{"formula": "Nb3WMo2", "case": "(010) thin film, ~8 Å slab cut parallel to {100} of the tetragonal parent structure, with Re occupying the outermost Mo sites", "xc": "PBEsol", "mean density of states in a window of roughly ±0.2 eV centred on EF [states/eV per atom]": 1.091}
{"formula": "IrPtSi", "sg": "F-43m", "case": "As atom occupying a Si lattice site, sublattice concentration 1/8", "xc": "r2SCAN", "mean density of states in a window of roughly ±0.4 eV centred on EF [states/eV per atom]": 0.284}